DFT results

monoclinic Ba$_8$CuSi$_{16}$ [Pm, No. 6]
functional: r²SCAN
elastic constant (C44): 19.6 GPa
elastic constant (C55): 25.0 GPa
elastic constant (C66): 22.8 GPa
elastic constant (C15): 1.6 GPa
elastic constant (C25): 0.5 GPa
elastic constant (C35): 2.9 GPa

BaMoF5 [C2/c]
functional: r2SCAN+U
elastic constant (C46): -7.4 GPa

NiMnP2O7 [C2]
functional: r2SCAN+U
elastic constant (C46): 0.6 GPa

C11H12OS2 [P-1]
functional: r2SCAN+rVV10
elastic constant (C11): 19.5 GPa
elastic constant (C12): 10.2 GPa
elastic constant (C13): 11.2 GPa
elastic constant (C22): 15.1 GPa
elastic constant (C23): 8.9 GPa
elastic constant (C33): 15.1 GPa

monoclinic Hf$_3$Cu$_4$Zn$_2$ [C2/m, No. 12]
functional: r²SCAN
elastic constant (C44): 46.7 GPa
elastic constant (C55): 30.0 GPa
elastic constant (C66): 60.8 GPa
elastic constant (C15): -35.4 GPa
elastic constant (C25): 12.2 GPa
elastic constant (C35): -31.3 GPa

triclinic BaIr$_2$F$_{12}$ [P$\bar{1}$, No. 2]
functional: r2SCAN+rVV10
elastic constant (C45): 3.1 GPa
elastic constant (C46): -0.6 GPa
elastic constant (C56): -1.2 GPa

AgBiVO5 [P-1]
functional: r²SCAN
elastic constant (C24): 5.6 GPa
elastic constant (C25): 1.6 GPa
elastic constant (C26): 1.7 GPa
elastic constant (C34): 2.2 GPa
elastic constant (C35): -4.8 GPa
elastic constant (C36): 10.3 GPa

trigonal Ba$_2$SrBi$_2$ [P$\bar{3}$m1, No. 164]
functional: r2SCAN+rVV10
elastic constant (C11): 44.3 GPa
elastic constant (C12): 24.7 GPa
elastic constant (C13): 17.1 GPa
elastic constant (C33): 41.2 GPa
elastic constant (C44): 14.8 GPa
elastic constant (C14): -4.7 GPa

monoclinic Ba$_2$CaSn$_2$ [C2/m, No. 12]
functional: r²SCAN
elastic constant (C11): 30.6 GPa
elastic constant (C12): 21.6 GPa
elastic constant (C13): 17.2 GPa
elastic constant (C22): 60.2 GPa
elastic constant (C23): 16.6 GPa
elastic constant (C33): 54.3 GPa

tetragonal SrMg$_2$Pd$_2$ [I4/mmm, No. 139]
functional: r²SCAN
elastic constant (C11): 84.7 GPa
elastic constant (C12): 40.6 GPa
elastic constant (C13): 50.2 GPa
elastic constant (C33): 94.9 GPa
elastic constant (C44): 25.9 GPa
elastic constant (C66): 30.3 GPa

monoclinic chromium metaphosphate (CrP$_3$O$_9$) [Cc, No. 9]
functional: r2SCAN+U
elastic constant (C46): 6.1 GPa

monoclinic C$_2$H$_4$O$_6$P$_2$Sn$_2$ [P2$_1$/c, No. 14]
functional: r2SCAN+rVV10
elastic constant (C11): 67.3 GPa
elastic constant (C12): 14.3 GPa
elastic constant (C13): 20.5 GPa
elastic constant (C22): 57.7 GPa
elastic constant (C23): 10.2 GPa
elastic constant (C33): 33.2 GPa

HfNbAs [Pnma]
functional: r²SCAN
elastic constant (C11): 288 GPa
elastic constant (C12): 148 GPa
elastic constant (C13): 83.4 GPa
elastic constant (C22): 252 GPa
elastic constant (C23): 115 GPa
elastic constant (C33): 314 GPa

orthorhombic CsPaTeO$_6$ [Imma, No. 74]
functional: r²SCAN
elastic constant (C44): 55.8 GPa
elastic constant (C55): 78.2 GPa
elastic constant (C66): 50.5 GPa

monoclinic Sr$_2$Pt$_2$Sb [C2/c, No. 15]
functional: r2SCAN+rVV10
elastic constant (C46): 0.6 GPa

hexagonal ZrNbGaC [P$\bar{6}$m2, No. 187]
functional: r²SCAN
elastic constant (C11): 289 GPa
elastic constant (C12): 97.2 GPa
elastic constant (C13): 110 GPa
elastic constant (C33): 259 GPa
elastic constant (C44): 116 GPa

BaYAgTe3 [Cmcm]
functional: r2SCAN+rVV10
elastic constant (C11): 80.1 GPa
elastic constant (C12): 30.4 GPa
elastic constant (C13): 20.0 GPa
elastic constant (C22): 58.5 GPa
elastic constant (C23): 24.6 GPa
elastic constant (C33): 78.6 GPa

tetragonal Ca$_2$NiIr$_3$Ga$_4$ [P$\bar{4}$m2, No. 115]
functional: r²SCAN
elastic constant (C11): 158 GPa
elastic constant (C12): 84.0 GPa
elastic constant (C13): 118 GPa
elastic constant (C33): 182 GPa
elastic constant (C44): 35.8 GPa
elastic constant (C66): 39.4 GPa

orthorhombic LaBi$_3$V$_4$O$_{16}$ [C222, No. 21]
functional: r²SCAN
elastic constant (C11): 285 GPa
elastic constant (C12): 86.4 GPa
elastic constant (C13): 86.8 GPa
elastic constant (C22): 131 GPa
elastic constant (C23): 114 GPa
elastic constant (C33): 132 GPa

HfTa3Nb [Cmcm]
functional: r²SCAN
elastic constant (C44): 48.7 GPa
elastic constant (C55): 42.9 GPa
elastic constant (C66): 48.4 GPa

hexagonal SrLa$_2$Au$_6$ [P6/mmm, No. 191]
functional: r²SCAN
elastic constant (C11): 129 GPa
elastic constant (C12): 114 GPa
elastic constant (C13): 47.0 GPa
elastic constant (C33): 76.7 GPa
elastic constant (C44): 19.5 GPa

orthorhombic CaPtGe$_2$ [Immm, No. 71]
functional: r²SCAN
elastic constant (C11): 162 GPa
elastic constant (C12): 44.6 GPa
elastic constant (C13): 69.2 GPa
elastic constant (C22): 226 GPa
elastic constant (C23): 61.9 GPa
elastic constant (C33): 162 GPa

trigonal ordered MgTe$_{0.2}$Se$_{0.8}$ [P3m1, No. 156]
functional: r2SCAN+rVV10
elastic constant (C11): 70.6 GPa
elastic constant (C12): 39.5 GPa
elastic constant (C13): 33.7 GPa
elastic constant (C33): 72.7 GPa
elastic constant (C44): 14.0 GPa
elastic constant (C14): -0.6 GPa

monoclinic Ca$_8$Cr$_3$N$_8$ [C2/m, No. 12]
functional: r²SCAN
elastic constant (C11): 132 GPa
elastic constant (C12): 47.6 GPa
elastic constant (C13): 45.8 GPa
elastic constant (C22): 164 GPa
elastic constant (C23): 56.5 GPa
elastic constant (C33): 143 GPa

MnAg2Au5 [I4/mmm]
functional: r²SCAN
elastic constant (C11): 158 GPa
elastic constant (C12): 114 GPa
elastic constant (C13): 123 GPa
elastic constant (C33): 159 GPa
elastic constant (C44): 46.0 GPa
elastic constant (C66): 28.3 GPa

triclinic CeHf$_3$O$_8$ [P1, No. 1]
functional: r²SCAN
elastic constant (C24): 9.6 GPa
elastic constant (C25): 7.0 GPa
elastic constant (C26): 11.3 GPa
elastic constant (C34): -5.5 GPa
elastic constant (C35): 5.1 GPa
elastic constant (C36): -10.4 GPa

triclinic TbCuW$_2$O$_8$ [P$\bar{1}$, No. 2]
functional: r²SCAN
elastic constant (C11): 180 GPa
elastic constant (C12): 108 GPa
elastic constant (C13): 103 GPa
elastic constant (C22): 202 GPa
elastic constant (C23): 76.1 GPa
elastic constant (C33): 166 GPa

TaMoRuPt [Pmmm]
functional: r²SCAN
elastic constant (C11): 466 GPa
elastic constant (C12): 209 GPa
elastic constant (C13): 197 GPa
elastic constant (C22): 381 GPa
elastic constant (C23): 260 GPa
elastic constant (C33): 378 GPa

AuGaTe2 [Ibam]
functional: r2SCAN+rVV10
elastic constant (C44): 15.3 GPa
elastic constant (C55): 18.0 GPa
elastic constant (C66): 20.3 GPa

monoclinic C$_6$H$_{16}$BrN [P2$_1$, No. 4]
functional: r2SCAN+rVV10
elastic constant (C11): 20.0 GPa
elastic constant (C12): 6.7 GPa
elastic constant (C13): 7.2 GPa
elastic constant (C22): 20.0 GPa
elastic constant (C23): 6.0 GPa
elastic constant (C33): 20.8 GPa

MgMo2O2(PO4)2 [P-1]
functional: r2SCAN+U
elastic constant (C24): 0.4 GPa
elastic constant (C25): 23.4 GPa
elastic constant (C26): 22.6 GPa
elastic constant (C34): 21.6 GPa
elastic constant (C35): -21.3 GPa
elastic constant (C36): 7.8 GPa

monoclinic V$_2$(PO$_4$)$_3$ [P2$_1$/c, No. 14]
functional: r2SCAN+U
elastic constant (C44): 48.4 GPa
elastic constant (C55): 57.2 GPa
elastic constant (C66): 66.7 GPa
elastic constant (C15): 1.8 GPa
elastic constant (C25): 3.9 GPa
elastic constant (C35): 12.0 GPa